Calculated properties

Crystal & Case & Functional & Result \\
\hline
second intermediate in the aqueous cleavage of the W-O bond of WO2(OH)-OWO2OH (a cluster model of WO3) by oxalic acid & 3 further explicit waters, etchant at 1 mol/L, a path on which the metal first binds the new group; at this point: with the bond whole and a new group other than water on the metal & B3LYP-D4/C-PCM & length of the W–O bond to the leaving group 1.898 Å \\
the first transition state in the aqueous cleavage of the W-O bond of WO2(OH)-OWO2OH (a cluster model of WO3) by F⁻ & 6 further explicit waters, etchant at 1 mol/L, a path on which the metal first binds the new group; at this point: W-F forms & B3LYP-D4/C-PCM & length of the W–O bond to the leaving group 1.868 Å; magnitude of the unstable-mode frequency 78 cm-1; W···F distance for the bond being formed 3.088 Å; entering group–reaction centre–leaving group angle 79 deg \\
protolytic elimination of HCl from W(CH3O)Cl5 + CH3OH to form W(CH3O)2Cl4 in the gas phase & - & ωB97X-D3(BJ) & distance between the newly bonded W and O atoms in the first product 1.82 Å; Mayer's bond order for the new tungsten-oxygen bond in the first-listed product 1.29; charge on W in the first product from Hirshfeld population analysis 0.67 e; r_H–Cl (new bond in product 2) 1.28 Å; H-Cl Mayer BO (bond formed, product 2) 0.99 \\